Computed values

Al<sub>2</sub>BiS<sub>4</sub> [#126] was studied in DFT-r2SCAN, where its lattice contribution to the thermal conductivity at 300 K, maximized over direction (Boltzmann equation, r2SCAN functional) equals 8.29 W/m·K.
Na5InS4 [P21/m] was studied in r2SCAN+rVV10, where its lattice contribution to the thermal conductivity at 300 K, maximized over direction (Boltzmann equation, r2SCAN functional) equals 1.12 W/m·K.
Within DFT-r2SCAN, Ba3Si2As4 [C2/c] is found to have a lattice contribution to the thermal conductivity at 300 K, maximized over direction (Boltzmann equation, r2SCAN functional) of 1.41 W/m·K.
ordered Mg<sub>0.25</sub>Zn<sub>0.75</sub>Te [#121] was studied in DFT-r2SCAN, where its lattice contribution to the thermal conductivity at 300 K, maximized over direction (Boltzmann equation, r2SCAN functional) equals 12.74 W/m·K.
InLu<sub>3</sub>S<sub>6</sub> [#36] was studied in r2SCAN+rVV10, where its lattice contribution to the thermal conductivity at 300 K, maximized over direction (Boltzmann equation, r2SCAN functional) equals 3.38 W/m·K.
Within r2SCAN+rVV10, wurtzite-derived Mg<sub>2</sub>N<sub>3</sub>P is found to have a lattice contribution to the thermal conductivity at 300 K, maximized over direction (Boltzmann equation, r2SCAN functional) of 32.26 W/m·K.
Cu2BeSnS4 [I-4] (temperature: 300) was studied in DFT-r2SCAN, where its lattice contribution to the thermal conductivity at 300 K, maximized over direction (Boltzmann equation, r2SCAN functional) equals 6.69 W/m·K, its Tr(κ<sub>L</sub>)/3 of the isotopically pure material at 300 K (BTE, r2SCAN functional) equals 6.74 W/m·K, its four-phonon contribution to the total scattering rate of heat-carrying phonons at 300 K (BTE, r2SCAN) equals 13.0 %, its r2SCAN BTE mean free path Λ<sub>50</sub> at 50% thermal conductivity accumulation at 300 K equals 131.3 nm, its lattice thermal conductivity along the a axis at 300 K from the Boltzmann transport equation with r2SCAN equals 6.65 W/m·K and its lattice thermal conductivity along the b axis at 300 K (BTE, r2SCAN) equals 6.65 W/m·K.
CaCd<sub>2</sub>O<sub>3</sub> [#71] was studied in DFT-r2SCAN, where its lattice contribution to the thermal conductivity at 300 K, maximized over direction (Boltzmann equation, r2SCAN functional) equals 9.54 W/m·K.